Simulation summary

| formula | symmetry | case | theory | remark | result |
|---|---|---|---|---|---|
| AlN (aluminium nitride) | - | (Li_Al–Ge_Al) defect complex, in its lowest form at each charge | DD-r2SCAN | not checked against measurements | defect relaxation volume in charge state -1 at E_F = E_VBM 3.2 Å³; relaxation volume ΔV_rel of the -1 charge state, Fermi energy at the conduction band edge -3.8 Å³; formation energy shift per percent of tensile biaxial (001) strain, q = -1, at E_F = E_V -185 meV/%; rate of change of the formation energy with uniaxial-stress tensile strain along [100], q = -1, Fermi energy at the valence band edge, lowest value over orientations -67 meV/%; max. dE_f/dε over orientations (uniaxial stress ∥ [100], tensile ε > 0, q = -1, E_F = E_VBM) -65 meV/% |
| monoclinic hafnium dioxide | P21/c | (Sn_Hf–S_O) defect complex, charge +1, spin 1/2, on the O site with 3 Hf at a mean 2.08 Å, about C1 symmetry, nucleus: Hf with 6 O at 2.06 to 2.18 Å and 1 S at 2.48 Å, 2.48 Å from the atom with the most spin | hybrid DFT (HSE06) | this charge is never the stable one | net unpaired spin inside the atomic Voronoi polyhedron -0.002 electrons; p-orbital spin population in the atom's PAW sphere -0.001 electrons; d contribution to the site's PAW-sphere spin magnetisation -0.003 electrons |
| an O vacancy near the interface of HfSiO4 on Si(001) | - | 0.7 Å into the amorphous HfSiO4 from interface 2, the lower (001) face of Si against HfSiO4, at a site bonded to 2 Hf + 1 Si | HISS | one site in one model; not converged with the cell's size; a lower structure may be missing; the same calculation in HSE06 missed its lab check | effective correlation energy U (negative for negative-U behavior), charge state +1 -0.12 eV |
| 4H-SiC | P63mc | Ga on Si's site next to Si on C's site, in its lowest form at each charge | DD-r2SCAN | not checked against measurements | lowest eigenvalue of the elastic dipole tensor in charge state 0 (positive for lattice expansion) 18.7 eV; median of the three elastic dipole tensor eigenvalues for the defect with charge 0 (positive when the crystal tends to expand) 29.8 eV; largest eigenvalue of the defect force-dipole tensor at charge 0 (positive when the defect expands the lattice) 30.9 eV |
| ZrSiO4 | I41/amd | F on O's site next to P on Si's site, charge +1, spin 1/2, about Cs symmetry, nucleus: F with 2 Zr at 2.09 to 2.23 Å and 1 O at 2.40 Å, part of the defect, 2.65 Å from the atom with the most spin | r2SCAN on HSE06 geometries | this charge is never the stable one; in a test radical the isotropic part was over 25% off the all-electron value | isotropic part of the fluorine-19 hyperfine coupling -0.04 MHz; axial component b of the fluorine-19 hyperfine interaction (A∥ = a_iso + 2b) 2.31 MHz |
| hydroxylated anatase TiO2(001) surface (4.7 terminal OH/nm²) | - | F atom (bonded to Ti of the surface; one of 2 alike) of reacted NF3 (split into NO (with O from the slab, with no bond to the surface) and 3 × F (on Ti)), coverage 0.78 per nm² | r2SCAN ΔSCF on r2SCAN+rVV10 geometries | not checked against measurements; the real surface's full reconstruction is left out; other products may be lower | F 1s binding energy shift relative to F bonded to N in gas-phase NF3 -4.84 eV; initial-state term of ΔE_B(F 1s) relative to F attached to N in NF3 gas -2.26 eV; electronic relaxation part of the fluorine 1s XPS shift, referenced to F attached to N in NF3 vapour -2.58 eV |
| Si0.5Ge0.5(100)-(2×1), with one H on each dimer atom, after adsorbing 13.1 O per nm² | - | removal of one surface atom as GeO(g), 1.23 nm² cell | HSE06//r2SCAN+rVV10 | not checked against measurements; a rebuilt layer, which a real surface needn't reach; an upper bound; one random arrangement of the alloy | removal energy at the easiest site found, with any ligands taken from the surface 3.47 eV |
| A-type lanthanum(III) oxide | - | vanadium replacing La, net spin 1 μB at charge +1 and 2 μB at charge 0 | DFT (r2SCAN) | such energies were too low in their lab check | vertical emission energy for recombination of a conduction band electron with the defect in charge state +1 0.47 eV; E_abs for electron photoemission to the conduction band from q = 0 (vertical) 2.89 eV |